LAK on r²SCAN geometries predicts that W-doped β-Ga2O3 (C2/m, 8.33% of Ga sites substituted, 3.2×10²¹ cm⁻³) (uncharged dopants in a regular array, each next to 6 oxygen atoms, r2SCAN lattice as before doping, mirror-only site symmetry, SOC ignored) (remark: not checked against measurements) has a theoretical W d in-gap level position (majority spin, mean) relative to the valence band maximum of 3.38 eV, a theoretical lower edge of the majority-spin in-gap W d band relative to the VBM of 2.93 eV, a theoretical top of the majority-spin W d level in the gap above the valence band edge of 3.64 eV, a filling of the majority-spin tungsten d level in the gap of 100 % and a localisation on the W atom of the majority-spin in-gap W d band of 79 %.